DFT results

LDA predicts that the (110) face of beta-Co (film thickness 4.9 Å) has a workfunction of 3.81 eV. Measurements on Co (fcc, Fm-3m) find a work function of 5 eV.